B2 Cu1 Hf2 (Cmmm) by r2SCAN → magnitude of CQ(Cu) 18.9 MHz, highest zero-field quadrupole resonance frequency of the Cu nuclei 9.50 MHz, principal EFG component Vzz at the B site 0.47 ×10²¹ V/m², (Vxx − Vyy)/Vzz at the B site 0.02, magnitude of CQ(B) 0.461 MHz, highest zero-field quadrupole resonance frequency of the B nuclei 0.230 MHz
NH4LiBeF4 (Pna21) by r2SCAN → magnitude of CQ(Be) 0.120 MHz, highest zero-field quadrupole resonance frequency of the Be nuclei 0.060 MHz, principal EFG component Vzz at the N site -0.56 ×10²¹ V/m², (Vxx − Vyy)/Vzz at the N site 0.76, magnitude of CQ(N) 0.278 MHz, highest zero-field quadrupole resonance frequency of the N nuclei 0.262 MHz